Calculated properties

Crystal; Symmetry; Case; Method; Average volume per atom [Å^3/atom]
PtNi2Ge4; R-3m, No. 166; +2.4% biaxial strain in the (0001) plane; PET-OMat-S (machine-learned potential); 16.2
YSc2InC; P4/mmm, No. 123; -; DFT-PBEsol; 19.9
Ni12AlSb3; P4/mmm, No. 123; -; HSEsol; 11.7
SrLa2Te2F4; I4/mmm, No. 139; -; SevenNet-0+D3(BJ) (machine-learned potential); 21.0